DFT results

We ran rev-vdW-DF2 on an ordered monolayer of the phosphonic acid C12H24F3O3P (R-PO(OH)2 → RPO3H* + ½ H2, R = 12,12,12-trifluorododecyl) on unmodified molybdenum (110) (Γ = 3.58 molecules nm⁻², 1/cell) (remark: not checked against measurements) and found that its energy of reaction per attached molecule starting from the unfunctionalised substrate and the gas (negative if downhill) is -3.68 eV, its ΔE_rxn per unit area (vs uncoated surface + gas, negative if exothermic) is -13.2 eV/nm² and its φ (uncoated substrate) is 4.86 eV.